| compound | system | functional | remark | result |
|---|---|---|---|---|
| amorphous InGaZnO4 of low density (5.53 g/cm³) | O atom (bonded to 1 In, 1 Ga and 1 Zn; 3.29 Å from the defect) at interstitial H (charge +1; as a hydroxyl; nearest metals Zn at 2.6 Å, In at 2.7 Å, In at 2.8 Å, Ga at 3.2 Å and Ga at 3.2 Å) | HSE06 on r2SCAN geometries | such values missed their lab check; a learned potential made the glass; includes a lasting rearrangement of the glass | NQCC C_Q for ¹⁷O 3.87 MHz |
| amorphous In-Ga oxide (In:Ga = 1:1) | O atom (bonded to 1 In and 2 Ga at 1.85 to 2.09 Å) (the higher in coupling of 2 such), defect-free, quenched sample 4 | r2SCAN with semicore states | such values missed their lab check; a learned potential made the glass | NQCC C_Q for ¹⁷O 5.10 MHz |
| a-InGaZnO (In:Ga:Zn = 1:3:2) | O atom (bonded to 2 Ga and 2 Zn; to 2 Ga and 1 Zn without the defect; 3.08 Å from the defect) at an O vacancy (charge +2; the missing O was bonded to 1 In and 2 Ga; nearest metals Ga at 2.2 Å, In at 2.6 Å, Ga at 3.0 Å, Zn at 3.4 Å and In at 3.5 Å) | LAK on r2SCAN geometries | such values missed their lab check; a learned potential made the glass; includes a lasting rearrangement of the glass | NQCC C_Q for ¹⁷O 4.28 MHz |
| amorphous In-Ga-Zn oxide (In:Ga:Zn = 5:1:6) | O atom (bonded to 4 Zn; 3.41 Å from the defect) at an O vacancy (charge 0; the missing O was bonded to 2 In and 2 Zn; nearest metals Zn at 2.1 Å, In at 2.3 Å, Zn at 2.3 Å, In at 2.5 Å and Zn at 2.9 Å) | HSE06 on r2SCAN geometries | such values missed their lab check; a learned potential made the glass; it may ionize in a larger cell | NQCC C_Q for ¹⁷O 1.64 MHz |
| amorphous In-Ga-Zn oxide (In:Ga:Zn = 1:1:4) | O atom (bonded to 4 Zn; 3.51 Å from the defect) at interstitial H (charge -1; as H on metal; nearest metals Zn at 1.7 Å, Zn at 1.7 Å, In at 2.8 Å, Ga at 3.0 Å and Zn at 3.4 Å) | r2SCAN meta-GGA | such values missed their lab check; a learned potential made the glass; usually not the lowest form at this charge; the sign means little, as η is near 1 | NQCC C_Q for ¹⁷O 1.22 MHz; η (EFG) 0.99 |
| a-InGaZnO (In:Ga:Zn = 2:3:1) | O atom (bonded to 1 In and 2 Ga; 3.54 Å from the defect) at an O vacancy holding one H (charge +1; as H on metal; the missing O was bonded to 1 In and 2 Ga; nearest metals Ga at 2.0 Å, In at 2.0 Å, Ga at 2.4 Å, Ga at 3.5 Å and Zn at 3.5 Å) | LAK on r2SCAN geometries | such values missed their lab check; a learned potential made the glass | NQCC C_Q for ¹⁷O 3.18 MHz |
| In-Zn-O in the amorphous phase (In:Zn at. ratio 1:1) | O atom (bonded to 2 In and 2 Zn; 2.84 Å from the defect) at an O vacancy holding two H (charge +2; as one H on metal and a hydroxyl; the missing O was bonded to 2 In and 1 Zn; nearest metals Zn at 1.9 Å, In at 2.0 Å, In at 2.3 Å, In at 3.2 Å and In at 3.4 Å) | HSE06 on r2SCAN geometries | such values missed their lab check; a learned potential made the glass; the sign means little, as η is near 1 | NQCC C_Q for ¹⁷O 1.75 MHz |
| a-InGaZnO (In:Ga:Zn = 4:1:1) | O atom (bonded to 2 In and 1 Ga; 1.52 Å from the defect) at interstitial H (charge -1; as a hydroxyl; nearest metals In at 2.6 Å, In at 2.6 Å, Zn at 2.7 Å, In at 2.8 Å and In at 2.8 Å) | r2SCAN meta-GGA | such values missed their lab check; a learned potential made the glass; metals trap two of the electrons, and in HSE06 such forms are almost never as stable as charge +1 | NQCC C_Q for ¹⁷O 3.58 MHz; η (EFG) 0.70 |
| amorphous In-Ga-Zn oxide (In:Ga:Zn = 2:1:1) | O atom (bonded to 3 In; 3.20 Å from the defect) at interstitial H (charge -1; as H on metal; nearest metals In at 1.8 Å, In at 2.3 Å, Zn at 2.4 Å, Zn at 3.0 Å and Zn at 3.1 Å) | LAK on r2SCAN geometries | such values missed their lab check; a learned potential made the glass; usually not the lowest form at this charge | NQCC C_Q for ¹⁷O 4.07 MHz |
| a-InGaZnO (In:Ga:Zn = 2:1:2) | O atom (bonded to 1 In and 3 Ga at 1.86 to 2.24 Å), quenched sample no. 2, free of defects | r2SCAN with semicore states | such values missed their lab check; a learned potential made the glass | NQCC C_Q for ¹⁷O -2.01 MHz |
| amorphous Ga-Zn oxide (Ga:Zn = 5:1) | O atom (neighbours Ga at 1.88 Å (which has 4 O), Ga at 1.98 Å (4 O), Ga at 2.05 Å (5 O), Zn at 2.15 Å (4 O); 3.74 Å from the defect) at an O vacancy holding one H (charge -1; as H on metal; the missing O was bonded to 3 Ga; nearest metals Ga at 1.3 Å, Ga at 2.0 Å, Ga at 2.4 Å, Ga at 3.0 Å and Ga at 3.5 Å) | LAK on r2SCAN geometries | such values missed their lab check; a learned potential made the glass; metals trap two of the electrons, and in HSE06 such forms are almost never as stable as charge +1 | NQCC C_Q for ¹⁷O 2.12 MHz; η (EFG) 0.63 |
| a-InGaZnO (In:Ga:Zn = 2:2:1) | O atom (bonded to 1 In and 2 Ga; 2.54 Å from the defect) at interstitial H (charge -1; as a hydroxyl; nearest metals In at 2.6 Å, In at 2.6 Å, In at 2.8 Å, Zn at 3.1 Å and In at 3.2 Å) | LAK on r2SCAN geometries | such values missed their lab check; a learned potential made the glass; metals trap two of the electrons, and in HSE06 such forms are almost never as stable as charge +1; includes a lasting rearrangement of the glass | NQCC C_Q for ¹⁷O 4.54 MHz |
| a-InGaZnO (In:Ga:Zn = 1:1:2) | O atom (bonded to 2 Ga and 1 Zn at 1.84 to 1.97 Å), quenched sample no. 6, free of defects | HSE06 on r2SCAN geometries | such values missed their lab check; a learned potential made the glass | NQCC C_Q for ¹⁷O 5.81 MHz |
| a-InGaZnO (In:Ga:Zn = 1:2:1) | O atom (bonded to 1 In and 2 Ga; 2.78 Å from the defect) at an O vacancy (charge 0; the missing O was bonded to 1 In, 2 Ga and 1 Zn; nearest metals Ga at 1.6 Å, In at 1.7 Å, Ga at 2.5 Å, Zn at 2.6 Å and In at 3.8 Å) | LAK on r2SCAN geometries | such values missed their lab check; a learned potential made the glass | NQCC C_Q for ¹⁷O 4.56 MHz |
| a-InGaZnO (In:Ga:Zn = 1:3:6) | O atom (bonded to 2 Ga and 2 Zn; 2.52 Å from the defect) at interstitial H (charge -1; as H on metal; nearest metals Ga at 1.6 Å, Zn at 1.9 Å, Ga at 2.5 Å, Zn at 3.2 Å and Zn at 3.5 Å) | HSE06 on r2SCAN geometries | such values missed their lab check; a learned potential made the glass; usually not the lowest form at this charge | NQCC C_Q for ¹⁷O -2.51 MHz |
| In-Ga-O in the amorphous phase (In:Ga at. ratio 3:1) | O atom (bonded to 2 In and 1 Ga; 3.43 Å from the defect) at an O vacancy holding one H (charge +1; as H on metal; the missing O was bonded to 1 In and 2 Ga; nearest metals Ga at 2.1 Å, In at 2.3 Å, Ga at 2.7 Å, Ga at 3.3 Å and In at 3.5 Å) | r2SCAN meta-GGA | such values missed their lab check; a learned potential made the glass | NQCC C_Q for ¹⁷O 5.80 MHz; η (EFG) 0.67 |
| a-InGaZnO (In:Ga:Zn = 3:1:2) | O atom (bonded to 2 In and 2 Zn; 3.06 Å from the defect) at an O vacancy holding one H (charge +1; as H on metal; the missing O was bonded to 3 In and 1 Ga; nearest metals In at 2.0 Å, In at 2.2 Å, In at 2.3 Å, Ga at 2.8 Å and Zn at 3.2 Å) | HSE06 on r2SCAN geometries | such values missed their lab check; a learned potential made the glass | NQCC C_Q for ¹⁷O 1.69 MHz |
| a-InGaZnO (In:Ga:Zn = 3:1:1) | O atom (bonded to 1 In, 1 Ga and 1 Zn; 3.30 Å from the defect) at an O vacancy (charge 0; the missing O was bonded to 2 In and 2 Zn; nearest metals In at 1.8 Å, Zn at 2.0 Å, Zn at 2.1 Å, In at 2.4 Å and Zn at 3.2 Å) | HSE06 on r2SCAN geometries | such values missed their lab check; a learned potential made the glass | NQCC C_Q for ¹⁷O -3.46 MHz |
| a-Ga2O3 | O atom (bonded to 3 Ga; 2.71 Å from the defect) at interstitial H (charge -1; as H on metal; nearest metals Ga at 1.5 Å, Ga at 2.3 Å, Ga at 3.0 Å, Ga at 3.4 Å and Ga at 3.5 Å) | LAK on r2SCAN geometries | such values missed their lab check; a learned potential made the glass; usually not the lowest form at this charge; includes a lasting rearrangement of the glass; the sign means little, as η is near 1 | NQCC C_Q for ¹⁷O -4.41 MHz |